Computed values

With transition-state theory on PBEsol, we obtain for a single adsorbed Ru atom at a B step on Ru(0001) with a triangular microfacet and an ordered Sn in every third edge site (remark: the same calculation in r2SCAN+rVV10 missed its lab check on barriers; functionals disagree on its spin; the added element's arrangement is assumed) an adatom jump rate per path on the terrace at 25 °C of 0.0013 s⁻¹, an adatom jump rate per path on the terrace at 100 °C of 1.7 s⁻¹, an adatom jump rate per path on the terrace at 250 °C of 5700 s⁻¹ and an adatom jump rate per path on the terrace at 400 °C of 520000 s⁻¹.

With transition-state theory on RPBE with PBEsol's prefactor, we obtain for Rh/Rh(111), single adatom at a B-type step with alternating Rh and Al edge atoms (remark: the same calculation in r2SCAN+rVV10 missed its lab check on barriers; the adatom is metastable, as it's lower once it enters or rearranges the surface; the added element's arrangement is assumed; only a scale, as the barrier is under 3 kT) an adatom jump rate per path on the terrace at 400 °C of 1.4e+11 s⁻¹.

With transition-state theory on PBEsol with r²SCAN+rVV10's prefactor, we obtain for a single Cu adatom at an A-type step on Cu(111) with Sb in every other edge site (remark: the same calculation in r2SCAN+rVV10 missed its lab check on barriers; the adatom is metastable, as it's lower once it enters or rearranges the surface; the added element's arrangement is assumed; only a scale, as the barrier is under 3 kT) an adatom jump rate per path on the terrace at 100 °C of 1.2e+11 s⁻¹, an adatom jump rate per path on the terrace at 250 °C of 2.8e+11 s⁻¹ and an adatom jump rate per path on the terrace at 400 °C of 4.3e+11 s⁻¹.

With transition-state theory on RPBE with r²SCAN+rVV10's prefactor, we obtain for a single Ir adatom at an A-type step on Ir(111) with Ti in every other edge site (remark: the same calculation in r2SCAN+rVV10 missed its lab check on barriers; the added element's arrangement is assumed) an adatom jump rate per path on the terrace at 25 °C of 27000 s⁻¹, an adatom jump rate per path on the terrace at 100 °C of 1.1e+06 s⁻¹, an adatom jump rate per path on the terrace at 250 °C of 7e+07 s⁻¹ and an adatom jump rate per path on the terrace at 400 °C of 7.2e+08 s⁻¹.